Compound	Symmetry	Case	Theory	Remark	Result
migration of Al interstitials along the (112̄1) twin boundary in TaN with the WC structure	-	-	RPBE	not checked against measurements; some host atoms leave their sites in the lowest form; may depend on the cell's width	migration barrier (along [1-100]) 2.56 eV; migration barrier in the easiest direction minus the bulk's 0.30 eV; migration barrier in the easiest direction minus the bulk's, plus the segregation energy -5.61 eV
Ti₅Si₃	P6₃/mcm	interstitial gallium (Gaᵢ) diffusion	PBEsol on r2SCAN geometries	not checked against measurements	migration barrier (along [001]) 1.91 eV; upper bound on the migration barrier (in all three dimensions) 4.56 eV; solution energy at the highest saddle (against bulk Ga) 2.29 eV; energy of the true interstitial above the lowest form, where it takes a host atom's site 0.15 eV; migration barrier as a true interstitial, never resting on a host atom's site 1.76 eV
NiSi₂	Fm3̄m	gallium diffusion by exchange with a vacancy, on Si's site, paired with a vacancy of Si	PBEsol on r2SCAN geometries	not checked against measurements; an upper bound; activation energies built on it missed their lab check	migration barrier (in all three dimensions) 1.25 eV; top of the highest hop in which the guest moves (above the lowest guest-vacancy pair) 0.69 eV
NbC	Fm3̄m	interstitial platinum (Ptᵢ) diffusion	PBEsol on r2SCAN geometries	not checked against measurements; the ideal crystal is unstable in this method	migration barrier (in all three dimensions) 3.39 eV; solution energy at the highest saddle (against bulk Pt) 10.57 eV; energy of the true interstitial above the lowest form, where it takes a host atom's site 1.43 eV; migration barrier as a true interstitial, never resting on a host atom's site 1.96 eV
zinc-blende BN	-	interstitial silver (Agᵢ) diffusion, path: the lowest for long-range travel, charge 0	DFT-PBEsol	not checked against measurements	migration barrier 2.75 eV; migration volume (positive if pressure raises the barrier) 0.2 Å³; slope of the migration barrier with tensile biaxial strain in the (001) plane (minimum over orientations) -32 meV/%; slope of the migration barrier with tensile biaxial strain in the (001) plane (maximum over orientations) 22 meV/%; slope of the migration barrier with tensile strain under uniaxial stress along [110] (minimum over orientations) -292 meV/%; slope of the migration barrier with tensile strain under uniaxial stress along [110] (maximum over orientations) 259 meV/%
RuSi	Pm3̄m	molybdenum diffusion by exchange with a vacancy, on Ru's site, paired with a vacancy of Ru	PBEsol on r2SCAN geometries	not checked against measurements; an upper bound; activation energies built on it missed their lab check	migration barrier (in all three dimensions) 3.56 eV; top of the highest hop in which the guest moves (above the lowest guest-vacancy pair) 3.39 eV
IrAl	Pm-3m	Mn migration by the vacancy mechanism, on Ir's site, paired with a vacancy of Ir	optB86b-vdW on r2SCAN geometries	not checked against measurements; an upper bound; activation energies built on it missed their lab check	migration barrier (in all three dimensions) 4.39 eV; top of the highest hop in which the guest moves (above the lowest guest-vacancy pair) 3.06 eV
MoN	Pnma	Sc migration by the vacancy mechanism, on Mo's site, paired with a vacancy of Mo, axes b < c < a	optB86b-vdW on r2SCAN geometries	not checked against measurements; the perfect host can distort, which makes this less sure; a structure wasn't relaxed in its final electronic state; activation energies built on it missed their lab check	migration barrier (within the (100) plane) 3.08 eV; upper bound on the migration barrier (in all three dimensions) 3.53 eV; top of the highest hop in which the guest moves (above the lowest guest-vacancy pair) 2.18 eV